DFT results

According to r2SCAN meta-GGA, crystalline Ti3HfN4 on amorphous Al2O3 with 7 O/nm² between them (remark: a learned potential made the glass; this method failed its lab check) has an effective work function of 5.659 eV.

According to r2SCAN meta-GGA, the Tl$_3$Mg–amorphous HfO$_2$ interface (remark: a learned potential made the glass; this method failed a lab check: effective work function on HfO₂) has an effective work function of 3.470 eV.

According to r2SCAN meta-GGA, the largely disordered PbY–amorphous Al$_2$O$_3$ interface, interfacial oxygen 2 nm⁻² (remark: a learned potential made the glass; this method failed its lab check) has an effective work function of 3.673 eV.

According to r2SCAN meta-GGA, the crystalline Mo$_3$Rh–amorphous ZrO$_2$ interface, interfacial oxygen 7 nm⁻² (remark: a learned potential made the glass; this method failed its lab check) has an effective work function of 4.828 eV.

According to r2SCAN meta-GGA, the crystalline Mo$_3$HfN$_4$–amorphous Al$_2$O$_3$ interface, interfacial oxygen 7 nm⁻² (remark: a learned potential made the glass; this method failed its lab check) has an effective work function of 4.484 eV.

At the r2SCAN meta-GGA level, the crystalline MoAlC$_2$–amorphous HfSiO$_4$ interface, interfacial oxygen 2 nm⁻² (remark: a learned potential made the glass; this method failed its lab check) shows an effective work function of 4.047 eV.

According to r2SCAN meta-GGA, the crystalline IrW–amorphous Al$_2$O$_3$ interface, interfacial oxygen 2 nm⁻² (remark: a learned potential made the glass; this method failed its lab check) has an effective work function of 5.122 eV.

At the r2SCAN meta-GGA level, the Co$_3$Fe–amorphous HfO$_2$ interface (remark: a learned potential made the glass; this method failed a lab check: effective work function on HfO₂) shows an effective work function of 4.334 eV.

According to r2SCAN meta-GGA, crystalline W3Au on amorphous ZrO2 with 4.5 O/nm² between them (remark: a learned potential made the glass; this method failed its lab check) has an effective work function of 4.414 eV.

According to r2SCAN meta-GGA, the crystalline Ta$_3$MoC$_4$–amorphous Al$_2$O$_3$ interface (remark: a learned potential made the glass; this method failed its lab check) has an effective work function of 4.212 eV.

At the r2SCAN meta-GGA level, the crystalline IrNb–amorphous Al$_2$O$_3$ interface (remark: a learned potential made the glass; this method failed its lab check) shows an effective work function of 4.558 eV.

At the r2SCAN meta-GGA level, CoPt on amorphous ZrO2 (remark: a learned potential made the glass; this method failed a lab check: effective work function on HfO₂) shows an effective work function of 4.807 eV.